Crystal  System  Functional  Remark  Segregation energy from a substitutional site in bulk Cu (negative if bound) [eV]
S segregated at the Σ9 (221)[11̄0] symmetric tilt grain boundary in fcc Cu  solute replacing Cu at 1.6 Å from the GB plane, coverage of 1 atom per 0.77 nm²  r2SCAN meta-GGA  this method missed its lab check  -0.33